With HSE, we obtain for FeRh2S4 (P-1) (remark: doubtful: the run may have ended in a false, metastable or unconverged electronic or spin state) a max. atomic spin moment m_s of 1.992 μ_B.
With v2-sregTM, we obtain for Cs2RuCl2Br4 (I4/mmm, no. 139) a max. atomic spin moment m_s of 1.495 μ_B.
With HSE, we obtain for BaFe4O7 (P6_3/m, no. 176) (uniaxial strain ε = +2.25% along [1-100]) (remark: not the ground state) a max. atomic spin moment m_s of 4.205 μ_B, an elastic strain energy of 2.959 meV per atom and a tension-positive uniaxial stress of 3.092 GPa.
Calculations on Ni4SnSiO8 (F-43m, no. 216) (two-up, two-down spin sequence) with GGA-PBEsol yield a max. atomic spin moment m_s of 1.524 μ_B and an energy measured from the state obtained with initially parallel spins of 12.40 meV per Ni atom.